Computed values

| crystal | symmetry | system | measured | functional | work function [eV] |
|---|---|---|---|---|---|
| W₃Al (221) | Pm3̄n | - | - | DFT (r2SCAN) | 4.28 |
| W₂Al₃Si (130) | C222₁ | - | - | DFT (r2SCAN) | 4.43 |
| LuCoSi (201) | Pnma | - | - | DFT (r2SCAN) | 3.78 |
| Ta₃GaN (130) | Cmcm | - | - | DFT (r2SCAN) | 4.23 |
| Mg3In4Ga | I4/mmm | (114) surface | - | DFT (r2SCAN) | 3.87 |
| LaIr₂Ga₃ (010) | Cmcm | - | - | DFT (r2SCAN) | 3.76 |
| Hf₃TaWSi₃N (112̄0) | P3̄1m | - | - | DFT (r2SCAN) | 4.44 |
| Pt4Si | P4/nmm | (112) surface | - | DFT (r2SCAN) | 5.43 |
| hcp elemental cadmium (0001) | P6₃/mmc | - | Cd (P63/mmc): work function = 4 eV (photoelectric) | r2SCAN+rVV10 | 3.98 |
| TbScFe2Si4 | P21/m | (101) surface, no spin | - | DFT (r2SCAN) | 4.06 |
| PdPtInPb (151) | Cmcm | - | - | DFT (PBEsol) | 4.44 |
| RhPd₃ZnIn₃ (114) | P4/nmm | - | - | DFT (r2SCAN) | 4.61 |
| W₂Re (100) | C2/m | - | - | DFT (r2SCAN) | 4.97 |
| Zr₃TiC₄ (101) | C2/m | - | - | DFT (r2SCAN) | 4.15 |
| Cu2Sb-type manganese aluminum germanide (100) | - | - | - | DFT (r2SCAN) | 4.60 |
| Ti₂TcAl (110) | Cmcm | - | - | DFT (r2SCAN) | 4.13 |
| V₂Ru (103) | I4/mmm | - | - | DFT (r2SCAN) | 4.67 |
| Zr₄BN (110) | Cmmm | - | - | DFT (r2SCAN) | 4.28 |
| LaFe₃Pt₂ (303̄1) | P6/mmm | - | - | DFT (r2SCAN) | 3.58 |
| Zr₅As₃O (112̄2) | P6₃/mcm | - | - | DFT (PBEsol) | 3.60 |
| CaSnAs₂ (101̄7) | R3̄m | - | - | r2SCAN+rVV10 | 4.44 |
| Pt₃Cu₂Ga₂ (110) | Ibam | - | - | DFT (r2SCAN) | 4.53 |
| LuNi (010) | Cmcm | nonmagnetic calculation | - | DFT (r2SCAN) | 2.95 |
| Sc₂HfTaOs₄ (011̄8) | R3̄m | - | - | DFT (r2SCAN) | 4.44 |